compound & symmetry & theory & remark & ΔEf [eV atom⁻¹] \\
\hline
SnGa2GeSe2 & R3m, No. 160 & LDA & doubtful: it includes the strain energy of another functional's geometry & -0.23 \\
γ-Nb4N3 & - & HSE06 & - & -1.11 \\
Sn4S2Se5Te & P3m1, No. 156 & rVV10 & - & -0.30 \\
ZnKAs & P-6m2, No. 187 & PBEsol & - & -0.43 \\